According to r²SCAN on HSE06 geometries, a substitutional B impurity at the Si site adjacent to a substitutional Al impurity at the Si site in 4H-SiC (4H polytype, charge -1, spin 1/2, on the hexagonal site of Si and the quasi-cubic site of Si, about Cs symmetry, nucleus: Si with 4 C at 1.86 to 1.89 Å, 1.86 Å from the atom with the most spin) has a spin density integrated over the atom's Voronoi cell of 0.004 electrons.

At the PBE0-D3(BJ) on r²SCAN+rVV10 geometries level, the reaction Si-Si + HBr → Si-Br + H-Si of one molecule with one Si-Si bond in H12Si108 model of a-Si:H with 10% H (attack on Si with 4 Si neighbours at one 2.33 Å bond chosen for a low-lying transition state, the departing Si having 4 Si neighbours at 89°, 111° and 134° to the bond) (remark: a learned potential made the glass) shows a theoretical zone-centre energy gap of the cell prior to the molecule's arrival of 2.33 eV and a theoretical E_g(Γ) of the cell in the reactant complex of 2.34 eV.

At the r²SCAN level, a perfect crystal of L12 Al3Sc (T = 0 K, uniaxial strain along the (210) normal, lateral lattice fixed and shear held at zero, smallest cell, slip excluded) (remark: not checked against measurements) shows an ideal tensile strength (ITS, max. normal stress) of 17.1 GPa.

At the RPBE on rescaled rev-vdW-DF2 geometries level, interstitial H in the subsurface of Al/Ru-terminated RuAl(110) (H areal density 1.3 nm⁻², energetically preferred site between 2.15 and 4.3 Å deep) (remark: the same calculation in rev-vdW-DF2 missed its lab check on pure metals) shows a reaction energy ΔE for 1/2 H2(g) → absorbed H (ΔE < 0 exothermic) of 0.49 eV and an energy with respect to surface-adsorbed H of 1.04 eV.

At the r²SCAN level, a Zn atom (bonded to 4 O; 3.50 Å from the defect) at interstitial H (charge -1; as a hydroxyl; nearest metals Ga at 2.4 Å, Ga at 2.5 Å, Zn at 2.8 Å, Ga at 2.8 Å and Zn at 3.3 Å) in a-GaZnO (Ga:Zn = 1:2) (remark: such values missed their lab check; a learned potential made the glass; it may ionize in a larger cell; metals trap two of the electrons, and in HSE06 such forms are almost never as stable as charge +1; includes a lasting rearrangement of the glass) shows a C_Q (e²qQ/h) of ⁶⁷Zn of 37.8 MHz and a quadrupole asymmetry parameter η of 0.31.

At the PBEsol ΔSCF on r²SCAN+rVV10 geometries level, a C atom (bonded to H, 2 C and Ru; one of 3 alike) of intact adsorbed (2,4-dimethylpentadienyl)(ethylcyclopentadienyl)ruthenium on adsorbate-free Ru (0001) facet (θ = 0.99 nm⁻²) (remark: not checked against measurements; partly dissociated, with a bond stretched by over 18%) shows a core-level C 1s binding-energy shift (relative to C bonded to H, 2 C and Ru in gaseous Ru(EtCp)(dmpd), a mean over 3 such atoms, after adding the adsorbate-free surface's work function) of -0.15 eV.

According to HSE06-D3(BJ)//r²SCAN+rVV10, the reaction O-H* + SnCl4 → O-SnCl3* + HCl (first ligand exchange) on α-cristobalite SiO2(101) with 4.9 single silanols per nm² (1.63 nm² cell) has a theoretical thin-slab band gap including surface states before the reaction of 7.75 eV, a top of the slab's occupied states referenced to vacuum before the step of -9.19 eV, an energy of the slab's lowest unoccupied state relative to the vacuum level before reaction of -1.44 eV, a theoretical HOMO–LUMO gap of the thin slab after reaction (including surface states, any gaseous by-product removed) of 5.28 eV, a highest occupied level of the slab relative to the vacuum level after the reaction and removal of any gaseous product of -8.81 eV and a position of the reacted slab's lowest empty electronic state relative to E_vac after release of any product gas of -3.54 eV.

At the r²SCAN on r²SCAN+rVV10 geometries level, a surface Zr atom (bonded to 6 O, and to O of the adsorbate; 1.6 Å below the adsorbate-free surface's top heavy atom; one of 2 alike) beside intact adsorbed Si(nPr)(OMe)3 on hydroxylated monoclinic ZrO2(-111), with 4.5 bridging OH per nm² (coverage 0.75 per nm²) (remark: a bond of the surface opens) shows an atoms-in-molecules (AIM) charge on Zr in the ground state of 2.66 e, a Q_Bader of Zr (final state, incl. core-hole charge) of 2.72 e and a full span of initial-state Zr 3d5/2 XPS shifts within the set of like atoms (highest − lowest) of 0.28 eV.